A Ge substitutional on B in ZrB<sub>2</sub> [No. 191] (rich limits from the elemental reference phases or the onset of spontaneous vacancy formation, neglecting secondary compound phases) was studied in optB86b-vdW on r2SCAN geometries (remark: not checked against measurements; may not be converged with the cell's size), where its solution energy of Ge under Zr-rich conditions, relative to bulk Ge equals 1.62 eV and its solution energy of Ge under B-rich conditions, relative to bulk Ge equals 3.20 eV.
HCOOH* → COOH* + H* on Mo(110) precovered with 1.8 CH<sub>2</sub>CHCHCH<sub>2</sub>/nm² (simulation cell of 1.12 nm² in the surface plane) was studied in optB88-vdW//rev-vdW-DF2 (remark: the same calculation in rev-vdW-DF2 missed its lab check on clean surfaces' barriers; the layer has a lower arrangement that the search missed; the barrier may be too high, as the path starts above the reactants' lowest state; any barrier to entering the layer is left out), where its transition-state energy relative to the gas-phase reactant equals -1.26 eV.
solid Hf(C9H20N3)2Cl2 (C9H20N3 has SMILES CCN=C([N-]C(C)(C)C)N(C)C) (molecular crystal, space group P21/c, 4 formula units per primitive cell, hypothetical packing copied from the Zr analogue, an ordered model of a disordered crystal) was studied in r2SCAN-D4//rev-vdW-DF2 (remark: the same calculation in rev-vdW-DF2 missed its lab check on differences between like compounds), where its ΔE<sub>sub</sub> (static, no vibrations) equals 143.8 kJ/mol, its heat of sublimation at 298 K (approximated as static energy − 2RT) equals 138.8 kJ/mol and its D4 vdW part of the vibrationless sublimation energy equals 86.1 kJ/mol.
The recoil ejection of P from the surface of bare InP(110) (kick along the outward normal to the P atom, which has 3 P-In bonds to the surface and lies 0.01 Å below the highest atom, 1.47 nm² cell at 0 K) was studied in r2SCAN molecular dynamics (remark: not checked against measurements; from the kinematics of one elastic head-on hit from behind, so not a sputtering threshold), where its lowest helium ion kinetic energy that can impart the threshold recoil equals 15.9 eV, its lowest neon ion kinetic energy that can impart the threshold recoil equals 6.75 eV, its lowest argon ion kinetic energy that can impart the threshold recoil equals 6.56 eV, its lowest krypton ion kinetic energy that can impart the threshold recoil equals 8.18 eV, its lowest xenon ion kinetic energy that can impart the threshold recoil equals 10.4 eV and its minimum electron kinetic energy needed to reach the recoil threshold equals 84.1 keV.
Within HSE06 ΔSCF on r2SCAN geometries, an O atom (neighbours Zn at 1.91 Å (which has 4 O), Zn at 1.94 Å (3 O), Zn at 2.00 Å (3 O), In at 2.16 Å (5 O); 2.59 Å from the defect) at an O vacancy holding one H (charge +1; as H on metal; the missing O was bonded to 1 In and 3 Zn; nearest metals Zn at 2.0 Å, Zn at 2.1 Å, In at 2.4 Å, Zn at 2.8 Å and Zn at 3.4 Å) in non-crystalline In-Zn oxide of metal composition In:Zn = 1:3 (remark: not checked against measurements; a learned potential made the glass; without the cell's charged background, about 0.2 eV higher per unit of positive charge) is found to have an O 1s core-level shift (CLS) from the mean O binding energy in the pristine film of 0.31 eV.
An O atom (bonded to 3 In and 1 Ga; to 2 In and 1 Ga without the defect; 3.97 Å from the defect) at an O vacancy (charge +2; the missing O was bonded to 1 In and 2 Ga; nearest metals In at 1.9 Å, Ga at 2.2 Å, Ga at 2.7 Å, Ga at 3.4 Å and Ga at 3.5 Å) in amorphous oxide with a metal composition of In:Ga:Zn = 3:2:1 was studied in LAK on r2SCAN geometries (remark: such values missed their lab check; a learned potential made the glass; includes a lasting rearrangement of the glass), where its ¹⁷O quadrupolar coupling constant C_Q equals 1.64 MHz.
An interstitial Mn atom in ordered Mg<sub>0.5</sub>Zn<sub>0.5</sub>Se [No. 115] (ordered phase of the alloy) was studied in HSE06 (remark: a lower state may be missing; this method missed its lab check on levels), where its ZPL position for hole capture by a center of charge +1 equals 2.15 eV, its lattice relaxation energy for hole capture by the +1 charge state equals 0.99 eV, its average phonon energy for hole capture in charge state +1 equals 21 meV, its Huang–Rhys factor S (lower bound, hole capture, q = +1) equals 47.6, its crossing-point barrier for nonradiative multiphonon hole capture by the center in charge state +1 equals 0.34 eV and its E<sub>em</sub> (radiative h⁺ capture, initial charge +1) equals 1.16 eV.
The reaction Si-O + HBr → Si-Br + H-O of one molecule with one Si-O bond in La<sub>2</sub>Si<sub>2</sub>O<sub>7</sub> (amorphous) (one typical bond, r = 1.66 Å, θ(Si–O–Si) = 118°, nearest neighbors of attacked Si: 4 O, of leaving O: 2 Si) was studied in rev-vdW-DF2 on r2SCAN+rVV10 geometries (remark: barely checked against measurements; a learned potential made the glass; other bonds change too; probably about 0.2 eV too low, to judge by coupled cluster on molecules; the search is unsure in glasses with a metal; the highest of 3 saddles; includes the molecule's move from another atom, where it may react more easily; next to no barrier is left with zero-point energy; a higher saddle may lie on the way), where its E<sub>TS</sub> − E(lowest state of the molecule beside the bond) equals 0.07 eV.
Within PBEsol, polar orthorhombic (Pca21) Hf0.5Zr0.5O2 with K on 6.25% of the cation sites and compensating vacancies on 4.69% of the O sites (stress-free, one quasi-random Hf15Zr15K2O61 cell) (remark: not checked against measurements; a more distorted form of the stress-free polar phase is lower) is found to have an average high-frequency dielectric constant ε<sub>∞</sub> of 5.14.
the reaction Al(N(CH3)2)I2* → AlI2* + N(CH3)2* on Al/Cu-terminated θ-CuAl2(101) was studied in RPBE//rev-vdW-DF2, where its activation energy (E<sub>a</sub>) relative to the adsorbed reactant state equals 0.53 eV and its transition-state energy relative to the gas-phase reactant equals -0.42 eV.
Within r2SCAN, La on Hf's site next to W on Hf's site in monoclinic HfO2 [P21/c] (in its lowest form at each charge) (remark: the supercell may bias an open shell's anisotropy; not checked against measurements) is found to have a P<sub>min</sub> (q = 0), lowest principal value of the elastic dipole tensor P<sub>ij</sub> (P > 0 for expansion) of 6.9 eV, a second-largest principal component of the elastic dipole tensor for charge state 0 (positive if the defect expands the lattice) of 13.9 eV and a highest principal component of the elastic dipole tensor, P<sub>max</sub> (charge state 0, positive for expansion of the host) of 16.6 eV.
The band of the Si-O stretch of OH bonded to Si (mixed with the motion of the slab's own bonds; bend of OH bonded to Si; the higher in wavenumber of 2 such; 2 modes per cell) at the reacting site after the step O-MoCl4* + N2H4 → O-MoCl3(NHNH2)* + HCl (earlier: MoCl5 binds at O-H and loses Cl as HCl) on α-cristobalite SiO<sub>2</sub>(101) surface with 4.9 single silanol groups per nm² (lateral cell size 1.6 nm²) was studied in r2SCAN+rVV10 (remark: such values missed their lab check in r2SCAN+rVV10; the product may have lower forms), where its harmonic wavenumber of the lowest mode in the band equals 982 cm⁻¹ and its harmonic frequency ω of the band's highest-frequency mode equals 994 cm⁻¹.
The band of the symmetric Mo-O stretch of O bonded to Mo and three Zn (mixed with the Zn-O stretch of O bonded to Mo and three Zn; one mode per cell) at the reacting site after the step MoO2Cl2 → MoO2Cl* + Cl* on bare wz-ZnO(10-10) (lateral cell size 1.3 nm²) was studied in PBEsol (remark: not checked against measurements; the product may have lower forms), where its IR intensity per cell with the field normal to the surface equals 40 km/mol.
the reaction SiBr2Cl* → SiBrCl* + Br* on Si/Ti-terminated C54-TiSi2(131) (axes a < b < c) was studied in rev-vdW-DF2 (remark: this method missed its lab check; the saddle is mainly another motion than the bond's breaking; further bonds break past the saddle), where its activation energy (E<sub>a</sub>) relative to the adsorbed reactant state equals 0.50 eV.
Within RPBE//rev-vdW-DF2, the elementary step N<sub>2</sub>H<sub>4</sub>* → 2 NH<sub>2</sub>* on an Rh(211) slab with 1.7 EtCp/nm² precoverage (simulation cell of 1.78 nm² in the surface plane) (remark: the clean surface's cell may differ in width) is found to have a transition-state destabilization relative to the clean surface, both energies referenced to the gas (positive = less stable) of 0.27 eV.
Within harmonic transition-state theory on optB88-vdW//rev-vdW-DF2, the reaction Ru(CH2CHCH2)2(cod)* → Ru(CH2CHCH2)(CH2CCH2)(cod)* + H* on Ru(0001) precovered with 10.1 H per nm² (1.59 nm² cell, cod: 1,5-cyclooctadiene) (remark: the same calculation in rev-vdW-DF2 missed its lab check on clean surfaces' barriers; the search may have missed a lower arrangement of the layer; any barrier to entering the layer is left out; may be too fast, as any rise to the separated fragments isn't counted) is found to have a log₁₀ of the reaction probability per gas-surface collision at 300 °C, without blocking by the layer of -0.2.
Within r2SCAN+rVV10, a shorted metal-ferroelectric-metal structure of Pca2_1 Hf<sub>0.5</sub>Zr<sub>0.5</sub>O<sub>2</sub>(001) with Ta-terminated TaN(111) as top and bottom electrodes (8 cation planes thick, ordered alloy, rock-salt TaN strained to fit the film, abrupt single-domain model, polarization counted from cubic fluorite, with 1/2 H added for each outermost cation at its top interface, polarized toward the top interface, at the interface that the polarization points toward) (remark: not checked against measurements; an electrode reconstructed) is found to have a surface density of contacts between the film's Hf and the electrode's Ta of 15.1 per nm², a length of the shortest contact between hafnium in the film and tantalum in the electrode of 2.94 Å and a mean contact distance d(Hf_film–Ta_electrode) of 3.47 Å.
Within HSE06 on r2SCAN geometries, substitutional Cr on the Si site at the interstitial-type Frank partial dislocation in Si [No. 227] (Burgers vector 1/3⟨111⟩, line along ⟨110⟩, fault plane (111), core structure: 5/7 ring, with every atom fourfold, one defect per 15.4 Å of line) (remark: not checked against measurements) is found to have a ground-state charge of the core-segregated defect with E<sub>F</sub> at the middle of the band gap of 0.00 e, a stable q (bulk site, E<sub>F</sub> − E<sub>V</sub> = E<sub>g</sub>/2) of 0.00 e, a Fermi level above the bulk VBM at which the defect at the core changes between charge states 0 and -1 of 0.66 eV and a bulk defect level (0/-1) above E<sub>v</sub> of 0.88 eV.
Within transition-state theory with Eckart tunneling on PW6B95-D3(BJ)//ωB97X-D3(BJ), the gas-phase oxidative addition Ir(hfac)(CO)<sub>2</sub> + SiH<sub>2</sub>Cl<sub>2</sub> -> IrH(SiHCl<sub>2</sub>)(hfac)(CO)<sub>2</sub> (hfac = hexafluoroacetylacetonate) (hfac: hexafluoroacetylacetonate) (remark: the same calculation in ωB97M-V missed its lab check on rates; may be far slower at low pressure) is found to have a common logarithm of the high-pressure limiting rate coefficient in cm³ molecule⁻¹ s⁻¹ at 100 °C of -23.0, a common logarithm of the high-pressure limiting rate coefficient in cm³ molecule⁻¹ s⁻¹ at 200 °C of -21.4, a common logarithm of the high-pressure limiting rate coefficient in cm³ molecule⁻¹ s⁻¹ at 300 °C of -20.4 and a common logarithm of the high-pressure limiting rate coefficient in cm³ molecule⁻¹ s⁻¹ at 400 °C of -19.6.
A Pd substitutional on N in NbN [No. 187] was studied in optB86b-vdW on r2SCAN geometries (remark: not checked against measurements), where its E<sub>sol</sub>(Pd) vs. bulk Pd and N<sub>2</sub> equals 9.17 eV.
Within B3LYP-D4/C-PCM, the first transition state in the aqueous cleavage of the Si-O bond of Si(CH3)(OH)2-OSiH3 (a cluster model of a low-k organosilicate) by H2O2 (keeping its O-O bond) (3 further explicit waters, etchant at 1 mol/L, associative path; at this point: Si-O forms and 2 H transfers) is found to have a Si–O distance to the leaving group of 1.739 Å, an unsigned wavenumber of the imaginary mode of 667 cm⁻¹, an internuclear distance of the nascent Si–O bond of 1.922 Å and an angle θ between the incipient bond and the bond to the leaving group (LG) of 170 °.
Within r2SCAN, an unbroken Ga-O bond near the interface between amorphous SiO<sub>2</sub> and β-Ga<sub>2</sub>O<sub>3</sub>(-201) (0.0 Å into the β-Ga2O3 from interface 1, total charge 0, reaction: Ga-O + HCl → Ga-Cl + H-O) (remark: one path at one site in one model; the bonds that change differ from those named; only H's modes are counted; not checked against measurements) is found to have a ZPE correction to the forward barrier (H) of -0.083 eV, a ZPE correction to the forward barrier (D) of -0.059 eV, a ZPE correction to the reverse activation energy (H) of -0.173 eV, a ZPE correction to the reverse activation energy (D) of -0.123 eV, a ZPE correction to ΔE<sub>rxn</sub> with ordinary hydrogen (protium) of 0.090 eV and a zero-point vibrational energy (ZPVE) correction to the energy of reaction, deuterium case of 0.064 eV.
Within HSE06 on r2SCAN geometries, a Zn atom (with a share of the trapped electrons; neighbours O at 2.00, 2.00, 2.23 and 2.39 Å; nearest metal Ga at 2.33 Å; 2.39 Å from the defect) at interstitial H (charge -1; as a hydroxyl; nearest metals Zn at 2.4 Å, Ga at 2.5 Å, Zn at 2.6 Å, Ga at 2.6 Å and In at 3.1 Å) in amorphous oxide with a metal composition of In:Ga:Zn = 1:4:1 (remark: such values missed their lab check; a learned potential made the glass; metals trap two of the electrons, and in HSE06 such forms are almost never as stable as charge +1; includes a lasting rearrangement of the glass) is found to have a ⁶⁷Zn quadrupolar coupling constant C_Q of 21.2 MHz and an EFG tensor asymmetry of 0.67.
gaseous GaCl3(NHMe2) (name: trichloro(dimethylamine)gallium) was studied in binary-encounter-Bethe (BEB) theory on G0W0 levels//ωB97X-D3(BJ) (remark: not checked against measurements), where its electron energy at the ionization cross section maximum equals 73 eV.